Computed values

At the optB88-vdW//rev-vdW-DF2 level, SiHCH3* → SiCH3* + H* on the Ni/Si-terminated NiSi(010) surface (lattice parameters b < a < c) (remark: the same calculation in rev-vdW-DF2 missed its lab check; no saddle was found on the path) shows an energy of the proposed path's top above the adsorbed reactant of 0.15 eV.
At the HSE06 on r²SCAN geometries level, an O atom (bonded to 3 In; 3.59 Å from the defect) at interstitial H (charge -1; as a hydroxyl; nearest metals In at 2.4 Å, In at 2.7 Å, In at 2.8 Å, In at 2.8 Å and Zn at 3.2 Å) in amorphous In-Zn oxide (In:Zn = 5:1) (remark: such values missed their lab check; a learned potential made the glass; it may ionize in a larger cell; metals trap two of the electrons, and in HSE06 such forms are almost never as stable as charge +1; includes a lasting rearrangement of the glass) shows a quadrupole coupling C_Q of ¹⁷O of 5.23 MHz.
According to PBEsol, migration of the complex of substitutional Cl and a vacancy on Ir sites along the Σ3 (112) symmetric tilt grain boundary about [1-10] in CsCl-structured IrAl (remark: not checked against measurements) has a segregation energy from the same defect in bulk IrAl (negative if bound) of -1.50 eV.
According to TASK, H-decorated C_Si near the (001) Si–Si3N4 interface (3.8 Å deep in Si, measured from interface 1) (remark: one site in one model; a metastable level in HSE06; the same calculation in HSE06 missed its lab check) has a transition level above valence band of Si (0/-1) of 0.86 eV.